Task: estimate the GLLB-SC result for Ba₂PbSnF₈ (P4mm).
Answer: conduction-band effective mass 0.67 m₀

Task: estimate the DFT-LDA result for YScIn₂N₄ (P-1).
Answer: conduction-band effective mass 0.13 m₀

Q: What does PBE+U give for Pb₃SnTi₂O₉ (Cmm2)?
A: The conduction-band effective mass is 1.01 m₀.

Q: What does DFT (PBEsol) give for CsCaH3 (Pm-3m) (-1% biaxial strain in the (111) plane)?
A: The conduction-band effective mass is 0.42 m₀.

Task: estimate the DFT (PBEsol) result for Y₅LuTa₂O₁₄ (C2/m) (remark: doubtful).
Answer: conduction-band effective mass 1.97 m₀

Q: What does mBJ give for Ba3SrZr2O8 (Amm2) (+3% uniaxial strain along [001]) (remark: doubtful)?
A: The conduction-band effective mass is 0.64 m₀.

Q: What does DFT-LDA give for Sn₇ZnO₈ (Cm) (remark: doubtful: the k-points may have missed a band edge, or a crossing of bands)?
A: The conduction-band effective mass is 0.47 m₀.

Q: What does DFT (PBEsol) give for BaSrHf₂O₆ (Fm-3m)?
A: The conduction-band effective mass is 0.45 m₀.

Task: estimate the DFT (PBE) result for WSO₆ (P4mm) (remark: doubtful).
Answer: conduction-band effective mass 0.55 m₀

Task: estimate the revPBE+D3(BJ) result for paraelectric CsH₂PO₄.
Answer: conduction-band effective mass 0.48 m₀

Q: What does DFT (PBE) give for Cu₂GaAlO₄ (P2/m)?
A: The conduction-band effective mass is 0.52 m₀.

Task: estimate the PBEsol+D3(BJ) result for Na₂S (P6₃/mmc).
Answer: conduction-band effective mass 0.24 m₀

Task: estimate the DFT (r2SCAN) result for Ta₃VO₁₀ (Amm2) (remark: doubtful).
Answer: conduction-band effective mass 2.30 m₀

Task: estimate the DFT (PBE) result for GeTi2O6 (C222) (remark: doubtful).
Answer: conduction-band effective mass 1.58 m₀

Q: What does DFT (PBE) give for ordered Cd₀.₈₇₅Mg₀.₁₂₅Se (P3m1)?
A: The conduction-band effective mass is 0.07 m₀.

Task: estimate the DFT (PBE) result for SrFI (P63/mmc).
Answer: conduction-band effective mass 0.40 m₀